| crystal | symmetry | functional | theoretical bandgap [eV] |
|---|---|---|---|
| BaPt2In | P63/mmc | HSE06 | 0.00 |
| Cs₂CdTiO₄ | I4̄ | r2SCAN50+SOC | 7.86 |